SevenNet-0 (machine-learned potential) gives TlInZnSiTe4 in I222 (remark: doubtful: the cell and its end members may not have kept one structure) a formation energy referenced to the I-42m phases of Tl2ZnSiTe4 and In2ZnSiTe4 of -0.567 meV/atom.